Computed values

Calculations on PtAu6Zn (space group I4/mmm) with r2SCAN meta-GGA yield a calculated bandgap of 0.00 eV.

Calculations on rhombohedral Dy3 N8 Tb5 (space group No. 166) with HSE06 hybrid DFT (remark: 4f levels left out) yield a calculated bandgap of 0.81 eV.

With r2SCAN meta-GGA, we obtain for cubic Al2 Fe1 (space group No. 227) a calculated bandgap of 0.00 eV.

Calculations on trigonal Ag1 Br6 Np1 Tl1 (space group No. 163) with HSE06 hybrid DFT yield a calculated bandgap of 2.01 eV.

With r2SCAN meta-GGA, we obtain for čejkaite (tetrasodium uranyl tricarbonate) (space group No. 9) a calculated bandgap of 2.58 eV.

With r2SCAN meta-GGA, we obtain for TaFe4Pd (space group F-43m) a calculated bandgap of 0.00 eV.

Calculations on CrMnIr2 (space group Pmm2) with r2SCAN meta-GGA yield a calculated bandgap of 0.00 eV.

With r²SCAN+rVV10, we obtain for monoclinic Ag1 Bi1 Br6 Tl2 (space group No. 14) a calculated bandgap of 2.13 eV.

Calculations on MnO2 (space group Pbcn) with HSE06 hybrid DFT yield a calculated bandgap of 2.31 eV. Experimentally, MnO2 (β) has a band gap of 0.26 eV (thermal gap from intrinsic conduction, intrinsic conductivity vs temperature).

With HSE06 hybrid DFT, we obtain for RbNa2PS4 (space group P-421c) a calculated bandgap of 3.60 eV.

With HSE06 hybrid DFT, we obtain for tetragonal Mo1 Ni1 O6 Ti1 (space group No. 102) a calculated bandgap of 2.63 eV.

Calculations on orthorhombic Cu3 F8 Ti1 (space group No. 21) with HSE06 hybrid DFT yield a calculated bandgap of 0.00 eV.

With r²SCAN+rVV10, we obtain for trigonal Br3 Cl1 Gd2 H2 (space group No. 156) a calculated bandgap of 3.32 eV.

Calculations on antifluorite potassium hexabromoiridate with HSE06 hybrid DFT yield a calculated bandgap of 0.00 eV.

With HSE06 hybrid DFT, we obtain for triclinic C32H32Br2N4Pd (space group No. 2) a calculated bandgap of 3.69 eV.

Calculations on tetragonal Ba1 Ir1 N1 (space group No. 131) with HSE06 hybrid DFT yield a calculated bandgap of 0.00 eV.